First-principles data

Within SOGGA11-X, GaSH in No. 1 is found to have a calculated largest gap near E_F of 4.973 eV and a calculated highest occupied to lowest unoccupied eigenvalue gap of 4.973 eV.

Sn substituting for Sb in Zn2Si2As3Sb in C2 (1 in 4) was studied in HSE06 hybrid DFT (remark: doubtful: the moment doesn't fit the electron count, so bands are partly filled on this k-mesh), where its calculated largest gap near E_F equals 0.776 eV, its calculated highest occupied to lowest unoccupied eigenvalue gap equals 0.000 eV, its total spin moment per cell equals 0.502 μB and its maximum local spin moment equals 0.150 μB.

Within HISS, 1T-HfSe2 in No. 164 is found to have a calculated largest gap near E_F of 1.508 eV and a calculated highest occupied to lowest unoccupied eigenvalue gap of 1.508 eV. Experimentally, HfSe2 (P-3m1) has a band gap of 1.1 eV.

Within HSE06 hybrid DFT, Ca3Al3Si2SbO14 in P321 is found to have a calculated largest gap near E_F of 6.041 eV and a calculated highest occupied to lowest unoccupied eigenvalue gap of 6.041 eV.

An Ag dopant on a Hg site (AgHg) (site 2 of 3) in Hg3Zn3S4Se2 in No. 8 (1-in-9 replacement) was studied in r2SCAN+SOC, where its calculated largest gap near E_F equals 0.685 eV and its calculated highest occupied to lowest unoccupied eigenvalue gap equals 0.000 eV.

A S dopant on an As site (SAs) (site 6 of 6) in GaAlBAs3 in No. 6 (1-in-24 replacement) was studied in DFT (PBEsol), where its calculated largest gap near E_F equals 0.427 eV and its calculated highest occupied to lowest unoccupied eigenvalue gap equals 0.000 eV.

A neutral Li vacancy (VLi) in elpasolite-type K2LiFeF6 in No. 225 (40-site supercell) was studied in DD-RSH-CAM, where its calculated largest gap near E_F equals 8.658 eV, its calculated highest occupied to lowest unoccupied eigenvalue gap equals 0.000 eV, its total spin moment per cell equals 19 μB and its maximum local spin moment equals 4.495 μB.

Te substituting for Al in chalcopyrite CuAlS2 in I-42d (1 in 8) was studied in RS-DDH (remark: doubtful: a missing or small moment may come from starting with too little spin, or none), where its calculated largest gap near E_F equals 0.683 eV, its calculated highest occupied to lowest unoccupied eigenvalue gap equals 0.000 eV, its total spin moment per cell equals 0.000 μB and its maximum local spin moment equals 0.000 μB. When undoped CuAlS2 (chalcopyrite, I-42d) is measured, the band gap is 3.5 eV (direct).